Simulation summary

compound	symmetry	case	theory	calculated bandgap energy [eV]
NbMoS4	P-6m2, hexagonal	uniaxial [1-100] strain of +0.5%	LDA	0.00
CsBMo2O8	P-3m1, trigonal	-	PBEsol	3.42